Cu$_2$NiSc [I4/mmm] | r2SCAN | formation energy per atom -0.25 eV per atom
Th$_5$C$_4$ [R$\bar{3}$m] | r2SCAN | formation energy per atom -0.39 eV per atom
cubic perovskite NbSrO$_3$ | r2SCAN | formation energy per atom -3.09 eV per atom
PrFeSi [P4/nmm] | r2SCAN | formation energy per atom -0.47 eV per atom